Simulation summary

Within DFT (LDA), orthorhombic Y2Ag4Ga3Si in Amm2 (remark: doubtful: it includes the strain energy of another functional's geometry) is found to have an energy relative to the composition-weighted average of YAg2Si2 and YAg2Ga2 in their I4/mmm forms of -6.736 meV/atom.